Simulation summary

At the r2SCAN+rVV10 level, C7H5N3O2 (P-1) shows a conduction-band effective mass of 2.40 m_0. At the r2SCAN+rVV10 level, C18H34B2FeN2 (P-1) shows a conduction-band effective mass of 4.00 m_0.